Simulation summary

Q: What does PBEsol give for the (110) NaCl-type rubidium hydride surface (8.4 Å thin film)?
A: The electron affinity is 0.87 eV.

Task: estimate the PW91 result for the (010) orthorhombic vanadium(V) oxide surface (Pmmn) (17.5 Å thin film).
Answer: electron affinity 5.40 eV
Experiment gives V2O5 (Pmmn) an electron affinity of 6.46 eV.

Task: estimate the PBEsol result for the (111) antifluorite disodium oxide surface (12.8 Å thin film).
Answer: electron affinity 1.43 eV

Task: estimate the PBEsol result for the (11-20) InGaNSb surface (P3m1) (7.8 Å thin film).
Answer: electron affinity 4.37 eV

Task: estimate the HSE06@PBE result for the (0001) alpha-quartz silicon dioxide surface (9.1 Å thin film).
Answer: electron affinity 4.11 eV
Measurements on SiO2 (amorphous) find an electron affinity of 0.9 eV (298 K).

Task: estimate the PBE+D3(BJ) result for the (100) β-GaAlO3 surface (5.9 Å thin film).
Answer: electron affinity 3.85 eV

Q: What does HSE06@PBE give for a freestanding sheet of W2Se3S (Cm) (1 ML)?
A: The electron affinity is 3.16 eV.

Q: What does r2SCAN give for the (010) surface of Ga3AlN3P (Cm) (8.3 Å film)?
A: The electron affinity is 3.62 eV.

Q: What does HSE06@PBE give for a sheet of SnGeS2Se2 (Cm) (2 layers) (remark: doubtful: the step to a band edge, which was taken from another method's bands, may not hold here)?
A: The electron affinity is 5.39 eV.

Task: estimate the PW91 result for the (0001) surface of Sc2O3 (P-3m1) (16.6 Å film).
Answer: electron affinity 3.23 eV

Task: estimate the HSE06@PBE result for a sheet of Ga2TeSe (Cm) (1 layer) (remark: doubtful).
Answer: electron affinity 3.57 eV

Q: What does PBEsol give for the (11-20) CuPt-ordered InGaSb2 surface (4.5 Å thin film)?
A: The electron affinity is 3.85 eV.

Q: What does PBE+D3(BJ) give for the (11-20) LuCuNI surface (P3m1) (3.7 Å thin film)?
A: The electron affinity is 2.10 eV.

Task: estimate the PBEsol result for the (110) chalcopyrite copper gallium selenide surface (5.9 Å thin film).
Answer: electron affinity 4.75 eV
In the lab, CuGaSe2 (I-42d) shows an electron affinity of 4 eV.

Task: estimate the LDA result for a sheet of 1T-Sc2CCl2 (P-3m1) (1 layer).
Answer: electron affinity 5.33 eV

Task: estimate the PBE result for the (11-20) CuPt-ordered InGaAs2 surface (8.3 Å thin film).
Answer: electron affinity 3.89 eV